Simulation summary

We ran DFT-LDA on Hf₂ZrGa₃Al₆ in #69 and found that its computed energy band gap is 0.00 eV.
We ran r²SCAN on alpha-dimagnesium tricarbide (remark: without LO-TO splitting) and found that its top zone-centre optical mode is 1753 cm⁻¹.
When BaYNO in #123 is calculated with r²SCAN, the directionally averaged hole effective mass (harmonic mean) is 0.258 m₀.
We ran r2SCAN+D4 on Ba₂CuO₃ in #71 (remark: doubtful: it includes the strain energy of another functional's geometry) and found that its formation energy from the elements is -2.26 eV per atom.
We ran GGA-PBEsol on Ti₃Zn₂Al in #65 (remark: without LO-TO splitting) and found that its top zone-centre optical mode is 339 cm⁻¹.
When Nb₂V₃Al in #166 (+2.4% biaxial strain in the (11-20) plane, other dimensions held) is calculated with HSE12s, the D(E) averaged from about 0.2 eV below to about 0.2 eV above EF is 0.861 states/eV per atom, the total energy per atom referenced to zero strain is 21.72 meV per atom and the average in-plane stress (σxx + σyy)/2 (tensile > 0) is 9.111 GPa.
We ran GGA-PBEsol on Mn₃Ni in #221 (remark: doubtful) and found that its V/N is 10.3 Å3/atom.
We ran HSE06+D3(BJ) on TeSbBr in P3m1 and found that its V/N is 31.0 Å3/atom.
When Ag5Si in Amm2 is calculated with GGA-PBEsol, the V/N is 16.2 Å3/atom.
When Pt₈Sn in #139 is calculated with HSE, the formation energy from the elements is -0.24 eV per atom.
When Ti₂TaC₂ in #15 is calculated with MACE-MPA-0 (machine-learned potential), the formation energy from the elements is -0.76 eV per atom.
We ran r2SCAN+SOC on indium antimony telluride in #71 (at 1.5 GPa) and found that its D(E) averaged from about 0.2 eV below to about 0.2 eV above EF is 0.271 states/eV per atom.
We ran DD-r2SCANH+SOC on NaTlZnS₂ in #12 (on the lattice of NaTlCdS2) and found that its computed minimum direct band gap is 2.554 eV.
When BaPd₃Ga₂ in #191 is calculated with PBEsol+DMFT, the maximum long-time d-shell magnetic moment in the paramagnetic phase is 0.010 μ_B, the max. d-shell μ_inst is 0.649 μ_B and the quasi-particle mass in units of the bare band mass is 1.010.
We ran r²SCAN on MgZn₄Se₃Te₂ in #160 and found that its frequency of the lowest Γ-point optical mode (negative values denote imaginary frequencies) is 29.43 cm⁻¹, its average lattice thermal conductivity at room temperature is 9.472 W/mK, its in-plane (⊥ c) lattice thermal conductivity at room temperature is 10.86 W/mK and its isotopically pure lattice thermal conductivity κ_pure at room temperature, averaged over x, y and z is 9.877 W/mK.
When BeGaAlSe₄ in #82 (+1.6% biaxial strain in the (001) plane) is calculated with GGA-PBEsol, the computed energy band gap is 1.65 eV.
We ran r2SCAN+D3(BJ) on PN₂F₅ in #1 (remark: doubtful) and found that its frequency of the lowest Γ-point optical mode (negative values denote imaginary frequencies) is 34.72 cm⁻¹, its mean high-frequency relative permittivity is 1.677 and its polarization-averaged long-wavelength refractive index is 1.295.
We ran r2SCAN+D4 on Be2CdZnTe4 in I-4 and found that its computed energy band gap is 2.37 eV.
We ran LDA (VWN) on RuRh₄Co₅ in #123 and found that its D(E) averaged from about 0.2 eV below to about 0.2 eV above EF is 2.065 states/eV per atom, its spin polarization P close to the Fermi level is -42.59 % and its maximum site-projected spin moment is 1.984 μ_B.
When half-Heusler HfPdSn is calculated with GGA-PBEsol, the computed energy band gap is 0.40 eV.
When Ti2InSb3 in P-4m2 is calculated with r²SCAN, the D(E) averaged from about 0.2 eV below to about 0.2 eV above EF is 0.519 states/eV per atom, the isotropically averaged Drude plasma energy is 3.370 eV, the ħω_p,ab is 3.918 eV, the intraband plasma frequency ωp (E ∥ c) is 1.838 eV, the orientation-averaged ρλ product is 20.79 10⁻¹⁶ Ω m² and the product of resistivity and electron mean free path in the ab plane is 15.51 10⁻¹⁶ Ω m².
When CaMg5Sb4 in P-3m1 is calculated with HSE, the computed minimum direct band gap is 1.866 eV.
When HfZrTiS₆ in #8 (+2.4% uniaxial strain along [010]) is calculated with r2SCAN+D3(BJ), the lattice parameter a is 13.06 Å, the lattice parameter b is 3.663 Å, the lattice parameter c is 8.498 Å, the crystal density is 4.323 g/cm^3, the average nearest-neighbor distance is 2.481 Å and the d_min(Zr–first shell) is 2.524 Å.
When Au3Ag2In in P-6m2 is calculated with GGA-PBEsol, the lattice parameter a is 2.964 Å, the lattice parameter c is 13.97 Å, the crystal density is 14.39 g/cm^3 and the average nearest-neighbor distance is 2.871 Å.
We ran r2SCAN-L on K₃YLu₂Te₆ in #12 (remark: doubtful) and found that its average electron effective mass is 0.51 m₀.
We ran GGA-PBEsol on Föppl-structure dilithium peroxide (+4.5% shear strain between [0001] and [11-20]) and found that its εs is 9.6.
We ran r²SCAN on Au₄Cu₃ in #139 and found that its formation energy from the elements is -0.03 eV per atom.
When Ga4B2As5Sb in P3m1 is calculated with PBE0, the computed energy band gap is 1.13 eV.
When MgYNO in #123 is calculated with HSE12s, the computed minimum direct band gap is 2.341 eV.
We ran GGA-PBEsol on Sr₂Ni₂Si₅Ge in #38 and found that its V/N is 17.0 Å3/atom.
When VAgAl₂ in #123 is calculated with GGA-PBEsol, the frequency of the lowest Γ-point optical mode (negative values denote imaginary frequencies) is 82.80 cm⁻¹.
We ran PET-OMat-S (machine-learned potential) on magnesium dicarbide in #136 (-0.5% biaxial strain in the (001) plane) and found that its V/N is 12.9 Å3/atom.